Computed values

sodium metaaluminate in P63/mmc, temperature: 300, grain: 2 by Boltzmann equation in r2SCAN -> mean lattice thermal conductivity at 300 K by the Boltzmann equation in r2SCAN 21.82 W/(m K), lattice thermal conductivity in its worst direction at 300 K by the Boltzmann equation in r2SCAN 13.16 W/(m K), ratio of the best direction's lattice thermal conductivity to the worst's at 300 K by the Boltzmann equation in r2SCAN 1.99, mean width of the phonons, as a share of their frequency, at 300 K by the Boltzmann equation in r2SCAN 1.11 %, share of the lattice thermal conductivity that is tunnelling between modes at 300 K by the Boltzmann equation in r2SCAN 1.45 %, mean lattice thermal conductivity in grains of 2 nm at 300 K by the Boltzmann equation in r2SCAN 3.64 W/(m K)